Simulation summary

r2SCAN with HSE06 band edges run on La/ZnTe(110) (remark: this method failed a lab check: a barrier's change between two contacts on one III–V crystal; this method failed a lab check: a barrier's change between two nitrides or other such compounds on Si or Ge) finished: Φ_Bn = 0.691 eV, Φ_Bp = 1.27 eV
r2SCAN+rVV10 with HSE06 band edges run on NbPd₃(001)/Cu₃NbSe₄(100) interface (remark: this method failed a lab check: a barrier's change between two metals on one substrate) finished: Φ_Bn = 0.784 eV, Φ_Bp = 1.36 eV
r2SCAN+rVV10 with HSE06 band edges run on ThSe(100)/hexagonal CdSe(101̄0) interface (remark: this method failed a lab check: a barrier's change between two metals on one substrate) finished: Φ_Bn = 0.0246 eV, Φ_Bp = 1.43 eV
r2SCAN+rVV10 with HSE06 band edges run on Pt₃Te₄(0001)/Ta₂O₅(110) interface (remark: this method failed a lab check: a barrier's change between two metals on one substrate) finished: Φ_Bn = 2.60 eV, Φ_Bp = 2.09 eV
r2SCAN with HSE06 band edges run on PdSi on AlGaSb2(110) (remark: this method failed a lab check: a barrier's change between two contacts on one III–V crystal; this method failed a lab check: a barrier's change between two nitrides or other such compounds on Si or Ge) finished: Φ_Bn = 0.476 eV, Φ_Bp = 0.372 eV
r2SCAN with HSE06 band edges run on Ca/GaP(110) (remark: this method failed a lab check: a barrier's change between two contacts on one III–V crystal; this method failed a lab check: a barrier's change between two nitrides or other such compounds on Si or Ge) finished: Φ_Bn = 1.01 eV, Φ_Bp = 1.22 eV
r2SCAN+rVV10 with HSE06 band edges run on TaB₂(101̄2)/YBO₃(100) interface (remark: this method failed a lab check: a barrier's change between two metals on one substrate) finished: Φ_Bn = 2.28 eV, Φ_Bp = 4.84 eV
r2SCAN with HSE06 band edges run on ZrB₂/Ga₂AsP(110) (remark: this method failed a lab check: a barrier's change between two contacts on one III–V crystal; this method failed a lab check: a barrier's change between two nitrides or other such compounds on Si or Ge) finished: Φ_Bn = 0.930 eV, Φ_Bp = 0.878 eV